Calculated properties

When an O vacancy in a sandwich of monoclinic HfO2(010) between TiN(001) electrodes (monoclinic HfO2 region, 4.4 Å away from the last atomic plane of the electrode at interface 1, bonded to 4×Hf, 9.4×10¹³ cm⁻²) is calculated with LAK (remark: one site in one model), the Bader electron transfer from the defect to the electrode is 0.01. When CH3NH2(ads) on Al-terminated CuAl2(001), θ phase is calculated with RPBE//rev-vdW-DF2 (remark: the same calculation in rev-vdW-DF2 missed its lab check), the binding energy to the surface (negative if bound) is -0.64 eV and the ΔE_form with CH4, NH3 and H2 gases as the energy reference is 0.52 eV. When an I atom (bonded to Hf, and to Hf of the surface) of intact adsorbed HfI4 on a-HfO2 with OH coverage of 6.7 nm⁻² (adsorption density 0.84 nm⁻²) is calculated with PBEsol ΔSCF on r2SCAN+rVV10 geometries (remark: its lab check passed, but had no case like this; one small patch, and a learned potential made the glass), the I 3d5/2 core-electron binding energy (CEBE) from the adsorbate-free substrate's vacuum level on a scale anchored to one measured line is 623.59 eV. We ran DD-PBE0 on r2SCAN geometries on an Ru atom dissolved interstitially in amorphous Ta3N5 (q = +3, midgap Fermi level, mean over the most stable site in each supercell) (remark: not checked against measurements; a learned potential made the glass; the glass settled further in some cells) and found that its formation energy with μ_Ru set to the energy of an isolated Ru atom is -6.49 eV. When a Zn atom (bonded to 4 O; 3.63 Å from the defect) at interstitial H (charge -1; as H on metal; nearest metals Zn at 1.7 Å, In at 2.0 Å, Zn at 2.4 Å, Ga at 3.2 Å and In at 3.2 Å) in amorphous oxide with a metal composition of In:Ga:Zn = 4:2:3 is calculated with HSE06 on r2SCAN geometries (remark: such values missed their lab check; a learned potential made the glass; usually not the lowest form at this charge), the ⁶⁷Zn quadrupolar coupling constant C_Q is 22.1 MHz. When a Cl atom (bonded to Si of the surface) of reacted MoO2Cl2 (split into ClMoO2 (on Ge and Si) and Cl (on Si)) on clean, dimerized Si0.5Ge0.5(100) with p(2x2) dimer buckling (adsorption density 0.82 nm⁻²) is calculated with r2SCAN+rVV10 (remark: one random arrangement of the alloy; other products may be lower), the Cl–Si bond length to the surface is 2.10 Å and the vertical position with respect to the top non-H surface atom prior to adsorption is 1.3 Å. When interstitial W in GaAl7N8 [Cm] (an ordered alloy, in the growth that favours it most, with chemical potentials relative to the elements of 0 eV for W) is calculated with r2SCAN with HSE06 band edges (remark: a lower state may be missing; not checked against measurements), the formation energy E_f of the defect with charge +2 for a Fermi level at the top of the valence band is 4.91 eV, the formation energy E_f of the defect with charge +1 for a Fermi level at the top of the valence band is 7.78 eV, the formation energy E_f of the defect with charge 0 for a Fermi level at the top of the valence band is 11.58 eV, the formation energy E_f of the defect with charge -1 for a Fermi level at the top of the valence band is 16.65 eV, the formation energy E_f of the defect with charge -2 for a Fermi level at the top of the valence band is 21.83 eV and the energy of defect formation with the Fermi level at the gap centre is 10.14 eV. We ran PBEsol on P21/c HfO2 with 25% of the cations replaced by Ti (fully relaxed, single Hf24Ti8O64 SQS) (remark: not checked against measurements) and found that its one third of the trace of the optical dielectric tensor is 5.52.